* Ca-substituted m-phase HfO2 (P21/c) with a Ca cation fraction of 3.12% and a compensating O-vacancy fraction of 1.56%, epitaxially strained to the (111) plane of the polar phase at +3% biaxial strain, in its own lowest-energy orientation, single Hf31CaO63 SQS: GGA-PBEsol (remark: not checked against measurements) computed band gap (counting any defect levels) 3.71 eV
* NiSi in Pnma, Cu migration by the interstitial mechanism, axes b < a < c: r²SCAN (remark: not checked against measurements) migration barrier (along [010]) 1.52 eV, migration barrier (within the (100) plane) 1.63 eV, migration barrier (in all three dimensions) 1.71 eV, solution energy at the highest saddle (against bulk Cu) 3.26 eV, energy of the true interstitial above the lowest form, where it takes a host atom's site 0.27 eV, migration barrier as a true interstitial, never resting on a host atom's site 1.37 eV